First-principles data

r²SCAN gives MgO2Pb in No. 62 (at 8 GPa) (remark: without LO-TO splitting) a highest zone-center phonon of 635 cm-1.

SevenNet-0 (machine-learned potential) gives Au5In in No. 189 (remark: doubtful: it relaxed to a cell whose proportions differ from the given one's by over 8%) a shear modulus (Hill average) of 8.74 GPa, a Young's modulus (Hill average) of 25.58 GPa, an elastic constant C11 of 158.8 GPa, an elastic constant C12 of 130.1 GPa, an elastic constant C13 of 110.7 GPa and an elastic constant C33 of 106.0 GPa.

DD-r2SCANH predicts that C4CdN8Zn3 in No. 166 has a theoretical band gap of 4.03 eV.

r²SCAN gives InAlP2 in I-42d (+3% biaxial strain in the (001) plane, other dimensions held) a lowest optical phonon at the zone centre (negative if imaginary) of 89.59 cm⁻¹.